Calculations on orthorhombic BaMn2Te2S(011) (space group Pmmn) with r2SCAN+rVV10 yield a surface energy σ of 0.5 J/m^2. With r2SCAN meta-GGA, we obtain for monoclinic CuGaAs2Se2(001) (space group Cm) (remark: may be polar) a surface energy σ of 0.3 J/m^2. With r2SCAN+rVV10, we obtain for cubic Mg3CdTe4(100) (space group P-43m) a surface energy σ of 0.6 J/m^2. Calculations on monoclinic Co2Mn3SiO10(OH)2(30-1) (space group P2/m) with r2SCAN+rVV10 yield a surface energy σ of 1.3 J/m^2. With r2SCAN meta-GGA, we obtain for the (10-1) surface of Zr4PtSi4 (space group P21/c) a surface energy σ of 1.6 J/m^2. Calculations on hexagonal Ti3Cr3Ge2Si(10-11) (space group P-62m) with r2SCAN meta-GGA yield a surface energy σ of 2.1 J/m^2. With r2SCAN meta-GGA, we obtain for rhombohedral PtAlO2(01-12) (space group R-3m) a surface energy σ of 1.5 J/m^2. With r2SCAN+U, we obtain for rhombohedral MnFe2TcO6(10-14) (space group R3) (remark: may be polar) a surface energy σ of 1.3 J/m^2.